First-principles data

Calculations on Al2CaGa2O7 (P-1) with HSE (remark: doubtful: it includes the strain energy of another functional's geometry) yield an excess enthalpy over a mechanical mixture of C2/c CaGa4O7 and C2/c CaAl4O7 of 2.567 meV atom⁻¹.